Computed values

Within HSEsol, a sheet of SnGeO2 (+2.4% uniaxial strain along a shortest lattice vector, other dimensions held) is found to have a calculated smallest direct gap of 4.022 eV.